Computed values

TaTi₄C₅ (I4/m), (001) facet, 8.7 Å film by HSE06 -> work function 4.10 eV